DFT results

Task: estimate the r²SCAN+rVV10 on rescaled r²SCAN geometries result for one nitrogen atom captured by a single vacancy in cubic columbium (Nb) (No. 229) (equilibrium vacancies, 1 bar N<sub>2</sub>, compound formation excluded) (remark: not checked against measurements; beyond the dilute limit, so only a formal value).
Answer: log₁₀ c<sub>eq</sub> (dissolved N atoms per host atom, T = 100 °C) 1.3, log₁₀ c<sub>eq</sub> (dissolved N atoms per host atom, T = 400 °C) -0.6 and log₁₀ c<sub>eq</sub> (dissolved N atoms per host atom, T = 800 °C) -1.5

Task: estimate the RPBE on rescaled r²SCAN geometries result for one nitrogen atom captured by a single vacancy in cubic molybdenum (Mo) (No. 229) (equilibrium vacancies, 1 bar NH<sub>3</sub> + 1 bar H<sub>2</sub>, compound formation excluded) (remark: not checked against measurements).
Answer: log₁₀ c<sub>eq</sub> (dissolved N atoms per host atom, T = 100 °C) -30.2, log₁₀ c<sub>eq</sub> (dissolved N atoms per host atom, T = 400 °C) -15.8 and log₁₀ c<sub>eq</sub> (dissolved N atoms per host atom, T = 800 °C) -9.0